crystal; symmetry; method; calculated band gap [eV]
ScKS₂; R-3m; HSE; 2.81